Calculated properties

| formula | symmetry | case | functional | remark | result |
|---|---|---|---|---|---|
| SiCl2* dissociation into SiCl* and Cl* on Si-terminated Mo3Si(110) with 11.8 preadsorbed O atoms per nm² | - | simulation cell of 1.35 nm² in the surface plane | rev-vdW-DF2 | this method missed its lab check on clean surfaces' barriers; the layer has a lower arrangement that the search missed; the saddle has no imaginary mode on a rigid slab; the surface itself rearranges; the layer rearranges into a higher form than its reference, and a lower one may exist | coverage-induced shift of the transition-state energy from its clean-surface value, both relative to the gas phase 0.62 eV |
| monoclinic ZrO2 | P2_1/c, monoclinic | Sr-on-Zr substitution (SrZr), total spin moment of 1 μB in the -1 charge state and 0 μB in the -2 charge state | HSE06 | one charge is never the lowest (negative U); the host also self-traps holes; from an extrapolated curve; such barriers missed their lab check, and real ones can be far lower | ΔEb for hole capture, q = -2 (classical, from potential energy curves along the configuration coordinate) 0.01 eV; Marcus hole-capture barrier, q = -2 0.03 eV |
| a 4-layer stack of GaSe in AbbA BccB CbbC BccB stacking | - | sites lettered from the bottom, anions in capitals | LDA | not checked against measurements | electrostatic potential offset of layer 2 relative to layer 1 (averaged over each layer's atoms, layers labelled from the bottom) -22.3 mV; electrostatic potential offset of layer 3 relative to layer 2 (averaged over each layer's atoms, layers labelled from the bottom) 1.1 mV; electrostatic potential offset of layer 4 relative to layer 3 (averaged over each layer's atoms, layers labelled from the bottom) -10.0 mV |
| excess argon atom in a-Ta36Si14N50 | - | ensemble average over cells, no zero-point contribution | RPBE on rescaled r²SCAN geometries | not checked against measurements; the glass itself settled at a site, which makes this unsure; a most stable site has a host atom moved to another place, and a lower one may have been missed; a learned potential made the glass | minimum solution energy per Ar atom, referenced to gaseous Ar 3.16 eV |
| the transition state of the gas-phase ligand exchange Sc(Me-amd)3 + BH3 → ScH(Me-amd)2 + BH2N(C(CH3)(NCH3))(CH3) | - | singlet path, step 1 of 2; Me-amd: N,N'-dimethylacetamidinate | ωB97X-D3(BJ) | - | d(Sc–N) for the bond broken by the reaction 2.19 Å; bond order (Mayer) of the Sc–N bond broken on going from reactants to products 1.02; d(B–H) for the bond broken by the reaction 1.20 Å; bond order (Mayer) of the B–H bond broken on going from reactants to products 0.96; d(Sc–H) for the bond formed by the reaction 3.30 Å; Mayer bond index of the Sc-H bond that the reaction creates 0.00 |
| Si2N2O | Cmc2_1, orthorhombic | Cr-on-Si substitution (CrSi), charge -2, spin 2, about C1 symmetry, nucleus: N with 2 Si at 1.65 Å and 1 Cr at 2.02 Å, 2.02 Å from the atom with the most spin | r²SCAN on HSE06 geometries | in a test radical the isotropic part was over 25% off the all-electron value | ¹⁴N isotropic hyperfine coupling constant -2.52 MHz; nitrogen-14 anisotropic hyperfine parameter (A∥ − a)/2 0.24 MHz |
| Ga-Zn-O in the amorphous phase (Ga:Zn at. ratio 1:5) | - | Zn atom (bonded to 4 O; 3.33 Å from the defect) at an O vacancy holding one H (charge -1; as H on metal; the missing O was bonded to 1 Ga and 3 Zn; nearest metals Zn at 1.6 Å, Zn at 2.2 Å, Zn at 2.2 Å, Ga at 2.3 Å and Zn at 3.3 Å) | LAK on r²SCAN geometries | such values missed their lab check; a learned potential made the glass; it may ionize in a larger cell; metals trap two of the electrons, and in HSE06 such forms are almost never as stable as charge +1 | C_Q (e²qQ/h) of ⁶⁷Zn 26.3 MHz |
| 4H-SiC | - | S-on-C substitution adjacent to a C vacancy (SC–VC), 4H polytype, charge +1, spin 1/2, on the hexagonal site of C and the quasi-cubic site of C, about Cs symmetry, nucleus: S with 4 Si at 2.15 to 2.44 Å, part of the defect, 3.48 Å from the atom with the most spin | PBEsol on HSE06 geometries | the isotropic part lacks core polarization | ³³S Fermi contact hyperfine coupling -4.35 MHz; ³³S anisotropic hf interaction constant b (A_parallel = a_iso + 2b) -0.17 MHz |
| bare (10-10) face of hexagonal wurtzite ZnO | - | ligand transfer O* + BF3 → O-BF2* + F*, which hands F to a top Zn atom (originally bonded to 3 O), lateral cell area of 1.34 nm² | r²SCAN+rVV10 | not checked against measurements; a higher saddle may lie on the way | Ea from the adsorbed state 0.50 eV |
| zinc-blende Si0.5Ge0.5 | - | P-on-Ge substitution adjacent to a Ge vacancy (PGe–VGe), chemically ordered alloy, total spin moment of 1 μ_B in the 0 charge state and 0 μ_B in the -1 charge state | r²SCAN | the same atoms are lower as another defect; it has rearranged away from the named sites; a lower electronic state was found; such values missed their lab check | Franck–Condon energy EFC in final charge state -1, from the ground-state geometry of initial charge state 0 0.13 eV |
| As2Se3 | C2/m | Gd on As's site, on the 4i site with 6 Se neighbours at a mean 2.68 Å | r²SCAN+rVV10 with HSE06 band edges | the carriers may be the host's own; a further charge may be stable; this method missed its lab check | only thermodynamically stable charge state 0.00 e |
| Zn and Zr co-doped wurtzite GaN (16.7% and 16.7% of cation sites, respectively) | - | (0001) thin film, in-plane biaxial strain -2%, one Ga32Zn8Zr8N48 quasirandom supercell, homogeneous ferroelectric switching along the path through the planar h-BN-like configuration | r²SCAN+rVV10 | this method missed its lab check; real films switch at far lower fields | intrinsic Ec from the steepest slope of the path (forward) 37.9 MV/cm; backward intrinsic coercive field (maximum-slope estimate from the switching path) 37.4 MV/cm |